Computed values

1. elementary step HCOOH* + * → HCOO* + H* on Rh(100): rev-vdW-DF2 O-H distance in the transition state (breaking bond) 1.48 Å, magnitude of the transition state's imaginary frequency (rigid slab) 773 cm-1, net Bader charge on the adsorbate in the transition state -0.37 e, zero-point correction to the forward barrier -0.21 eV
2. the reaction CH3CH2OH* → CH3CH2O* + H* on Ru(0001) precovered with 1.3 dmbd per nm², 1.59 nm² cell, dmbd: 2,3-dimethylbutadiene: rev-vdW-DF2 O-H distance in the transition state (breaking bond) 1.41 Å, magnitude of the transition state's imaginary frequency (rigid slab) 1167 cm-1, net Bader charge on the adsorbate in the transition state -0.39 e, zero-point correction to the forward barrier -0.23 eV